crystal	space group	case	theory	remark	result
BeCdGe$_{2}$P$_{4}$	I$\bar{4}$	manganese replacing germanium, Wyckoff 2d, x = 0, y = 0.5, z = 0.75	r²SCAN with HSE06 band edges	-	transition level above valence band (+1/0) 0.01 eV; transition level below conduction band (+1/0) 1.71 eV
1L-Bi$_{2}$Se$_{3}$/1L-PtSe$_{2}$	-	-	r²SCAN+rVV10 with HSE06 band edges	-	electron barrier from the lower sheet into the upper -1.329 eV
ordered Ba$_{0.5}$Sr$_{1.5}$Zn	C2/m	-	r2SCAN	-	net magnetic moment 0.02 μB/atom
HfZr2Se6	P-3m1	electrons	HSE06 + SOC	-	highest power factor over relaxation time (with a coefficient of at least 100 microvolt per K, 300 K) 17 ×10¹⁰ W/(m K² s)
AuCrS4	P2/m, monoclinic	-	r2SCAN	-	Neel temperature 154 K; mean field temperature 197 K; magnon bandwidth 48 meV
SrBi$_{4}$Si$_{3}$O$_{13}$	P6$_{3}$	-	r2SCAN	-	electron polaron mass 10 m_e
lead titanate	C2/c	lead interstitial, growth conditions most conducive to defect formation	r²SCAN with HSE06 band edges	further charges may be stable	formation energy with Fermi level in mid gap 0.52 eV
NiIrIn$_{2}$	P4/mmm	193Ir nuclear gamma resonance (NGR) spectrum	r2SCAN	-	quadrupole splitting (Ir) 0.87 mm/s; field gradient Vzz (Ir) 5.61 ×10²¹ V/m²; field gradient's asymmetry (Ir) 0.00
ordered Ba$_{0.25}$Sr$_{0.25}$Ca$_{0.5}$	Cm	-	r2SCAN	-	resistivity times mean free path along worst axis 135 ×10⁻¹⁶ Ω m²; spin polarisation of current 22 %
CuAl2-type iron distannide	-	-	r²SCAN + SOC	-	orbital moments (spins along a, Fe) 0.085 μB
ordered CeOI$_{0.5}$Br$_{0.5}$	P4mm	-	HSE06	-	calculated band gap 3.35 eV
As$_{2}$TeSe$_{2}$	C2/m	-	r²SCAN + SOC	The undoped crystal's own electrons and holes change the coefficient by 10 μV/K or more up to 10¹⁸ per cm³ at 600 K and up to 10¹⁹ at 900 K, and the second set's often at heavier doping and lower temperature too. Those values, of which some even have their sign reversed, hang on the gap, and on giving electrons and holes the same relaxation time. r2SCAN usually makes a gap too narrow. HSE06 gives these bands a gap of 0.91 eV	undoped Seebeck coefficient (best conducting, 300 K) -922 μV/K; undoped Seebeck coefficient (third, 300 K) 970 μV/K
gamma-gallium selenide	R3m	vacant selenium site, crystallographic site 3a located at 0, 0, 0.48	HSE06	further charges may be stable	emission width at 300 K (hole capture at charge -1) 0.36 eV
WMnPd$_{6}$	P4/mmm	-	r²SCAN + SOC	-	orbital moments (spins along c, Mn) 0.015 μB; orbital moments (spins along a, Mn) 0.015 μB
Zr$_{3}$RhIrIn$_{3}$	P$\bar{6}$	-	r2SCAN	-	field gradient Vzz (Ir) 28.0 ×10²¹ V/m²; field gradient's asymmetry (Ir) 0.00; quadrupole coupling size (Ir) 552 MHz; highest NQR line (Ir) 276 MHz
RbOH·H$_{2}$O	Cmc2$_{1}$	calcium replacing rubidium	r²SCAN with HSE06 band edges	-	transition level above valence band (+1/0) 5.99 eV